First-principles data

a calculation of effective masses (r2SCAN on HSE06's structure, without spin-orbit coupling) run on lead(II) tellurite in R3m, No. 160 finished: mean hole mass in r2SCAN = 0.47 mₑ, density-of-states mass of the electrons = 0.38 mₑ, electron mass in the lightest direction = 0.36 mₑ, electron mass in the heaviest direction = 0.46 mₑ, electrons' distance to the next band at their edge = 0.40 eV, density-of-states mass of the holes = 0.47 mₑ
a calculation of effective masses (r2SCAN on HSE06's structure, without spin-orbit coupling) run on TaSbO4 in C2/c, No. 15 finished: mean hole mass in r2SCAN = 0.68 mₑ, density-of-states mass of the electrons = 0.88 mₑ, electron mass in the lightest direction = 0.34 mₑ, electron mass in the heaviest direction = 6.30 mₑ, electrons' distance to the next band at their edge = 0.82 eV, density-of-states mass of the holes = 0.93 mₑ
a calculation of effective masses (r2SCAN on HSE06's structure, without spin-orbit coupling) run on defect chalcopyrite mercury gallium sulfide in I-4, No. 82 finished: mean hole mass in r2SCAN = 1.30 mₑ, density-of-states mass of the electrons = 0.22 mₑ, electron mass in the lightest direction = 0.20 mₑ, electron mass in the heaviest direction = 0.28 mₑ, electrons' distance to the next band at their edge = 1.98 eV, density-of-states mass of the holes = 4.47 mₑ
a calculation of effective masses (r2SCAN on HSE06's structure, without spin-orbit coupling) run on CaBe2P2 in P-3m1, No. 164 finished: mean hole mass in r2SCAN = 0.35 mₑ, density-of-states mass of the electrons = 2.73 mₑ, electron mass in the lightest direction = 0.31 mₑ, electron mass in the heaviest direction = 6.44 mₑ, electrons' distance to the next band at their edge = 2.59 eV, density-of-states mass of the holes = 0.67 mₑ
a calculation of effective masses (r2SCAN on HSE06's structure, without spin-orbit coupling) run on Mg2Ga3AlN4 in P3m1, No. 156 finished: mean hole mass in r2SCAN = 0.61 mₑ, density-of-states mass of the electrons = 1.00 mₑ, electron mass in the lightest direction = 0.48 mₑ, electron mass in the heaviest direction = 0.48 mₑ, electrons' distance to the next band at their edge = 0.94 eV, density-of-states mass of the holes = 3.93 mₑ
a calculation of effective masses (r2SCAN on HSE06's structure, without spin-orbit coupling) run on Ba2HgWO6 in I-42m finished: mean hole mass in r2SCAN = 4.54 mₑ, density-of-states mass of the electrons = 0.60 mₑ, electron mass in the lightest direction = 0.40 mₑ, electron mass in the heaviest direction = 0.78 mₑ, electrons' distance to the next band at their edge = 0.39 eV, density-of-states mass of the holes = 10.41 mₑ
a calculation of effective masses (r2SCAN on HSE06's structure, without spin-orbit coupling) run on stannous tungstate in I4_1/a, No. 88 finished: mean hole mass in r2SCAN = 1.26 mₑ, density-of-states mass of the electrons = 4.37 mₑ, electron mass in the lightest direction = 0.69 mₑ, electron mass in the heaviest direction = 17.32 mₑ, electrons' distance to the next band at their edge = 0.59 eV, density-of-states mass of the holes = 3.64 mₑ
a calculation of effective masses (r2SCAN on HSE06's structure, without spin-orbit coupling) run on GaAl3N4 in Pm finished: mean hole mass in r2SCAN = 1.68 mₑ, density-of-states mass of the electrons = 0.29 mₑ, electron mass in the lightest direction = 0.29 mₑ, electron mass in the heaviest direction = 0.31 mₑ, electrons' distance to the next band at their edge = 2.08 eV, density-of-states mass of the holes = 2.67 mₑ
a calculation of effective masses (r2SCAN on HSE06's structure, without spin-orbit coupling) run on Pb2HfTiO6 in I4mm, No. 107 finished: mean hole mass in r2SCAN = 0.58 mₑ, density-of-states mass of the electrons = 2.38 mₑ, electron mass in the lightest direction = 0.73 mₑ, electron mass in the heaviest direction = 38.71 mₑ, electrons' distance to the next band at their edge = 0.70 eV, density-of-states mass of the holes = 1.01 mₑ
a calculation of effective masses (r2SCAN on HSE06+D3's structure, without spin-orbit coupling) run on SrSeS in Ima2, No. 46 finished: mean hole mass in r2SCAN = 0.51 mₑ, density-of-states mass of the electrons = 2.06 mₑ, electron mass in the lightest direction = 0.38 mₑ, electron mass in the heaviest direction = 1.88 mₑ, electrons' distance to the next band at their edge = 0.94 eV, density-of-states mass of the holes = 0.63 mₑ
a calculation of effective masses (r2SCAN on HSE06's structure, without spin-orbit coupling) run on BiSbO3 in R3m, No. 160 finished: mean hole mass in r2SCAN = 0.61 mₑ, density-of-states mass of the electrons = 0.39 mₑ, electron mass in the lightest direction = 0.39 mₑ, electron mass in the heaviest direction = 0.42 mₑ, electrons' distance to the next band at their edge = 0.85 eV, density-of-states mass of the holes = 0.78 mₑ
a calculation of effective masses (r2SCAN on HSE06+D3's structure, without spin-orbit coupling) run on Cs2AgBiCl6 double perovskite in Fm-3m finished: mean hole mass in r2SCAN = 0.46 mₑ, density-of-states mass of the electrons = 0.97 mₑ, electron mass in the lightest direction = 0.38 mₑ, electron mass in the heaviest direction = 0.38 mₑ, electrons' distance to the next band at their edge = 2.04 eV, density-of-states mass of the holes = 1.19 mₑ
a calculation of effective masses (r2SCAN on HSE06's structure, without spin-orbit coupling) run on Pb2TiSnO6 in I4mm, No. 107 finished: mean hole mass in r2SCAN = 0.72 mₑ, density-of-states mass of the electrons = 0.59 mₑ, electron mass in the lightest direction = 0.54 mₑ, electron mass in the heaviest direction = 0.83 mₑ, electrons' distance to the next band at their edge = 0.21 eV, density-of-states mass of the holes = 1.31 mₑ
a calculation of effective masses (r2SCAN on HSE06's structure, without spin-orbit coupling) run on HgAs2O6 in P-31m finished: mean hole mass in r2SCAN = 1.05 mₑ, density-of-states mass of the electrons = 0.23 mₑ, electron mass in the lightest direction = 0.24 mₑ, electron mass in the heaviest direction = 0.24 mₑ, electrons' distance to the next band at their edge = 4.21 eV, density-of-states mass of the holes = 7.03 mₑ
a calculation of effective masses (r2SCAN on HSE06's structure, without spin-orbit coupling) run on CaCdGe2N4 in I-4, No. 82 finished: mean hole mass in r2SCAN = 2.49 mₑ, density-of-states mass of the electrons = 0.20 mₑ, electron mass in the lightest direction = 0.20 mₑ, electron mass in the heaviest direction = 0.21 mₑ, electrons' distance to the next band at their edge = 2.19 eV, density-of-states mass of the holes = 8.04 mₑ
a calculation of effective masses (r2SCAN on HSE06's structure, without spin-orbit coupling) run on calcite-type AlBO3 in R-3c finished: mean hole mass in r2SCAN = 1.87 mₑ, density-of-states mass of the electrons = 1.59 mₑ, electron mass in the lightest direction = 1.02 mₑ, electron mass in the heaviest direction = 1.08 mₑ, electrons' distance to the next band at their edge = 1.51 eV, density-of-states mass of the holes = 3.67 mₑ